When the reaction Ru(PhEt)(chd)* → Ru(cyclo[CH2CHCHCHCHCH])(PhEt)* + H* on Ru(0001) precovered with 5.0 H per nm² (1.59 nm² cell, PhEt: ethylbenzene, chd: 1,3-cyclohexadiene) is calculated with harmonic transition-state theory on RPBE//rev-vdW-DF2 (remark: the search may have missed a lower arrangement of the layer; may be too fast, as any rise to the separated fragments isn't counted; the reactant is unbound in this method, so this means little), the log10(kf/s⁻¹) at 200 °C is 5.9, the log10(kf/s⁻¹) at 300 °C is 7.2 and the log10(kf/s⁻¹) at 400 °C is 8.1.

When the RhH(PF₃)* fragmentation step giving RhH* + PF₃* on an Rh(111) slab is calculated with harmonic transition-state theory on r2SCAN+rVV10//rev-vdW-DF2 (remark: the same calculation in rev-vdW-DF2 missed its lab check on barriers; a ligand is bound by another atom than usual; the slab's lower magnetic state isn't used), the log10(kf/s⁻¹) at 200 °C is 11.0, the log10(kf/s⁻¹) at 300 °C is 11.4 and the log10(kf/s⁻¹) at 400 °C is 11.7.

When the reaction Si2H6* → SiH3SiH2* + H* on Si-terminated CoSi2(111) precovered with 6.3 CH2CHCH2 per nm² (cell cross-section 1.12 nm^2) is calculated with harmonic transition-state theory on r2SCAN+rVV10//rev-vdW-DF2 (remark: the same calculation in rev-vdW-DF2 missed its lab check on clean surfaces' barriers; the surface itself rearranges; the search may have missed a lower arrangement of the layer; the barrier may be too low, as DFT didn't follow the whole path; a lower path may have been missed), the log10(kf/s⁻¹) at 200 °C is -12.8, the log10(kf/s⁻¹) at 300 °C is -8.6, the log10(kf/s⁻¹) at 400 °C is -5.7 and the log₁₀ of the reaction probability per gas-surface collision at 300 °C, without blocking by the layer is -20.7.

When the reaction Me-amd* → CH3NC(CH2)NCH3* + H* on Si-terminated NiSi2(111) (Me-amd: N,N'-dimethylacetamidinate) is calculated with harmonic transition-state theory on rev-vdW-DF2 (remark: this method missed its lab check on barriers), the log10(kf/s⁻¹) at 200 °C is 3.8, the log10(kf/s⁻¹) at 300 °C is 5.3, the log10(kf/s⁻¹) at 400 °C is 6.4 and the log10 of the reverse rate coefficient in s⁻¹ per surface site at 300 °C, for unit coverages of the reacting species is 6.6.

We ran harmonic transition-state theory on rev-vdW-DF2 on *MoCl₅ → *MoCl₄ + *Cl on CH₃*-precovered Mo(110), 7.1 CH₃* nm⁻² (cell cross-section 1.12 nm^2) (remark: this method missed its lab check on clean surfaces' barriers; the layer rearranges into a higher form than its reference, and a lower one may exist; may be too fast, as any rise to the separated fragments isn't counted) and found that its log10(kf/s⁻¹) at 200 °C is 8.0, its log10(kf/s⁻¹) at 300 °C is 8.8, its log10(kf/s⁻¹) at 400 °C is 9.4 and its log₁₀ of the reaction probability per gas-surface collision at 300 °C, without blocking by the layer is 0.0.

When the splitting of adsorbed MoO₂I into adsorbed MoOI and one oxygen adatom on the silicon-terminated (101̄1) plane of hexagonal MoSi₂ is calculated with harmonic transition-state theory on optB88-vdW//rev-vdW-DF2 (remark: the same calculation in rev-vdW-DF2 missed its lab check on barriers; no saddle, as the path falls straight to the products), the log10(kf/s⁻¹) at 200 °C is 3.8, the log10(kf/s⁻¹) at 300 °C is 5.4, the log10(kf/s⁻¹) at 400 °C is 6.4 and the log10 of the reverse rate coefficient in s⁻¹ per surface site at 300 °C, for unit coverages of the reacting species is 4.5.

We ran harmonic transition-state theory on RPBE//rev-vdW-DF2 on the reaction Ni(EtCp)2* → Ni(cyclo[C(CHCH3)CHCHCHCH])(EtCp)* + H* on Al/Ni-terminated NiAl(110) (remark: the reactant is unbound in this method, so this means little) and found that its log10(kf/s⁻¹) at 200 °C is 1.0, its log10(kf/s⁻¹) at 300 °C is 3.0 and its log10(kf/s⁻¹) at 400 °C is 4.4.

We ran harmonic transition-state theory on rev-vdW-DF2 on the reaction Al(Me-amd)(CH3)2* → Al(Me-amd)(CH3)* + CH3* on Al-terminated RuAl(100) (Me-amd: N,N'-dimethylacetamidinate) (remark: this method missed its lab check on barriers) and found that its log10(kf/s⁻¹) at 200 °C is 5.8, its log10(kf/s⁻¹) at 300 °C is 7.6, its log10(kf/s⁻¹) at 400 °C is 8.9, its log10 of the reverse rate coefficient in s⁻¹ per surface site at 300 °C, for unit coverages of the reacting species is 7.0 and its log10 of the reaction probability per incident gas molecule at 300 °C is 0.0.

When the reaction Al(CH3)2ClI* → Al(CH3)ClI* + CH3* on Al-terminated γ-TiAl(110) is calculated with harmonic transition-state theory on RPBE//rev-vdW-DF2, the log10(kf/s⁻¹) at 200 °C is -0.6, the log10(kf/s⁻¹) at 300 °C is 1.7, the log10(kf/s⁻¹) at 400 °C is 3.3 and the log10 of the reverse rate coefficient in s⁻¹ per surface site at 300 °C, for unit coverages of the reacting species is 0.5.

We ran harmonic transition-state theory on RPBE//rev-vdW-DF2 on the Ta(NH₂)Cl*-to-Ta(HCl)(NH)* step on an ε-TaN(101̄1) slab terminated by N atoms and found that its log10(kf/s⁻¹) at 200 °C is -17.5, its log10(kf/s⁻¹) at 300 °C is -12.0, its log10(kf/s⁻¹) at 400 °C is -8.1 and its log10 kb(300 °C) in s⁻¹, backward reaction is 8.3.

We ran harmonic transition-state theory on rev-vdW-DF2 on the reaction Ir(MeCp)(chd)* → Ir(MeCp)* + chd* on Ir(211) (chd: 1,3-cyclohexadiene) (remark: this method missed its lab check on barriers; DFT didn't follow the whole path; an earlier saddle may be higher) and found that its log10(kf/s⁻¹) at 200 °C is 7.2, its log10(kf/s⁻¹) at 300 °C is 8.2, its log10(kf/s⁻¹) at 400 °C is 8.9, its log10 of the reverse rate coefficient in s⁻¹ per surface site at 300 °C, for unit coverages of the reacting species is -5.2 and its log10 of the reaction probability per incident gas molecule at 300 °C is 0.0.

When the reaction AlH(CH3)Cl* → AlHCl* + CH3* on Al/Rh-terminated RhAl(110) is calculated with harmonic transition-state theory on RPBE//rev-vdW-DF2, the log10(kf/s⁻¹) at 200 °C is 4.8, the log10(kf/s⁻¹) at 300 °C is 6.1, the log10(kf/s⁻¹) at 400 °C is 7.0 and the log10 of the reaction probability per incident gas molecule at 300 °C is 0.0.

We ran harmonic transition-state theory on optB88-vdW//rev-vdW-DF2 on the reaction Al(N(CH3)2)2(MeCp)* → Al(N(CH3)2)2* + (MeCp)* on Al/Sc-terminated Al3Sc(111) (remark: the same calculation in rev-vdW-DF2 missed its lab check on barriers) and found that its log10(kf/s⁻¹) at 200 °C is 10.1, its log10(kf/s⁻¹) at 300 °C is 10.8, its log10(kf/s⁻¹) at 400 °C is 11.3, its log10 of the reverse rate coefficient in s⁻¹ per surface site at 300 °C, for unit coverages of the reacting species is 2.9 and its log10 of the reaction probability per incident gas molecule at 300 °C is 0.0.

We ran harmonic transition-state theory on rev-vdW-DF2 on the reaction Mo(N(CH3)2)* → Mo(CH3NCH2)* + H* on Si-terminated Mo3Si(110) (remark: this method missed its lab check on barriers; the barrier may be too low, as DFT didn't follow the whole path) and found that its log10(kf/s⁻¹) at 200 °C is 6.3, its log10(kf/s⁻¹) at 300 °C is 7.6, its log10(kf/s⁻¹) at 400 °C is 8.6 and its log10 of the reverse rate coefficient in s⁻¹ per surface site at 300 °C, for unit coverages of the reacting species is 10.3.

We ran harmonic transition-state theory on rev-vdW-DF2 on *CCCHCCHO + *O → *CCCHCCO + *OH on Cu(111) (remark: this method missed its lab check on barriers) and found that its log₁₀(k1/s⁻¹), forward step, per site with θ = 1 for each adsorbed reactant, T = 200 °C is 2.1, its log₁₀(k1/s⁻¹), forward step, per site with θ = 1 for each adsorbed reactant, T = 300 °C is 4.2, its log₁₀(k1/s⁻¹), forward step, per site with θ = 1 for each adsorbed reactant, T = 400 °C is 5.6 and its log10 of the reverse rate coefficient in s⁻¹ per surface site at 300 °C, for unit coverages of the reacting species is 2.6.

We ran harmonic transition-state theory on RPBE//rev-vdW-DF2 on the reaction dmbd* → CH3C(CH)C(CH2)CH3* + H* on Ru/Si-terminated CsCl-type RuSi(110) (dmbd: 2,3-dimethylbutadiene) and found that its log10(kf/s⁻¹) at 200 °C is 0.0, its log10(kf/s⁻¹) at 300 °C is 2.3, its log10(kf/s⁻¹) at 400 °C is 3.9, its log10 of the reverse rate coefficient in s⁻¹ per surface site at 300 °C, for unit coverages of the reacting species is 5.1 and its log10 of the reaction probability per incident gas molecule at 300 °C is -18.0.

When the transformation of the adsorbed C(CH)CCHCHCH ring into CHCCHCHCHC* at the Si-terminated IrSi(011) surface (axes chosen so that b < a < c) is calculated with harmonic transition-state theory on optB88-vdW//rev-vdW-DF2 (remark: the same calculation in rev-vdW-DF2 missed its lab check on barriers; a much lower path may exist), the log10(kf/s⁻¹) at 200 °C is -4.7, the log10(kf/s⁻¹) at 300 °C is -1.8, the log10(kf/s⁻¹) at 400 °C is 0.3 and the log10 kb(300 °C) in s⁻¹, backward reaction is 5.9.

We ran harmonic transition-state theory on RPBE//rev-vdW-DF2 on scission of surface-bound Ti(NH₂)F₄ into surface-bound TiF₄ and NH₂ on the N/Ti termination of TiN(100) and found that its log10(kf/s⁻¹) at 200 °C is -0.1, its log10(kf/s⁻¹) at 300 °C is 2.2, its log10(kf/s⁻¹) at 400 °C is 3.8 and its log10 of the reverse rate coefficient in s⁻¹ per surface site at 300 °C, for unit coverages of the reacting species is 5.7.

We ran harmonic transition-state theory on rev-vdW-DF2 on the reaction SiF* + H* → HF* + Si* on Si-terminated C54-TiSi2(111) (remark: this method missed its lab check on barriers; a lower path, on which other bonds change too, may exist) and found that its log₁₀(k1/s⁻¹), forward step, per site with θ = 1 for each adsorbed reactant, T = 200 °C is -4.7, its log₁₀(k1/s⁻¹), forward step, per site with θ = 1 for each adsorbed reactant, T = 300 °C is -1.5 and its log₁₀(k1/s⁻¹), forward step, per site with θ = 1 for each adsorbed reactant, T = 400 °C is 0.7.

When the reaction Mo(N(CH3)2)3(NH)* → Mo(N(CH3)2)3N* + H* on Mo/N-terminated β-Mo2N(001) is calculated with harmonic transition-state theory on r2SCAN+rVV10//rev-vdW-DF2 (remark: the same calculation in rev-vdW-DF2 missed its lab check on barriers), the log10(kf/s⁻¹) at 200 °C is 4.2, the log10(kf/s⁻¹) at 300 °C is 5.8, the log10(kf/s⁻¹) at 400 °C is 7.0 and the log10 of the reverse rate coefficient in s⁻¹ per surface site at 300 °C, for unit coverages of the reacting species is 2.7.

When the CH₂NH₂* fragmentation step giving CH₂* + NH₂* on an Co(0001) slab is calculated with harmonic transition-state theory on rev-vdW-DF2 (remark: this method missed its lab check on barriers), the log10(kf/s⁻¹) at 200 °C is 4.1, the log10(kf/s⁻¹) at 300 °C is 5.7, the log10(kf/s⁻¹) at 400 °C is 6.8 and the log10 of the reverse rate coefficient in s⁻¹ per surface site at 300 °C, for unit coverages of the reacting species is 3.2.

We ran harmonic transition-state theory on RPBE//rev-vdW-DF2 on the reaction W(C6H6)* → W(cyclo[CCHCHCHCHCH])* + H* on Si-terminated tetragonal WSi2(112) and found that its log10(kf/s⁻¹) at 200 °C is -4.4, its log10(kf/s⁻¹) at 300 °C is -1.4, its log10(kf/s⁻¹) at 400 °C is 0.8 and its log10 of the reverse rate coefficient in s⁻¹ per surface site at 300 °C, for unit coverages of the reacting species is -3.9.

When the reaction SiFCH3* → CH3* + SiF* on Si-terminated TaSi2(10-12) is calculated with harmonic transition-state theory on optB88-vdW//rev-vdW-DF2 (remark: the same calculation in rev-vdW-DF2 missed its lab check on barriers; the barrier may be too low, as DFT didn't follow the whole path), the log10(kf/s⁻¹) at 200 °C is 1.8, the log10(kf/s⁻¹) at 300 °C is 3.6, the log10(kf/s⁻¹) at 400 °C is 4.8 and the log10 of the reverse rate coefficient in s⁻¹ per surface site at 300 °C, for unit coverages of the reacting species is 2.8.

We ran harmonic transition-state theory on RPBE//rev-vdW-DF2 on the reaction SiHCl2* → SiHCl* + Cl* on Si-terminated ZrSi2(021) (axes c < a < b) and found that its log10(kf/s⁻¹) at 200 °C is 6.6, its log10(kf/s⁻¹) at 300 °C is 7.6, its log10(kf/s⁻¹) at 400 °C is 8.3 and its log10 of the reverse rate coefficient in s⁻¹ per surface site at 300 °C, for unit coverages of the reacting species is 2.9.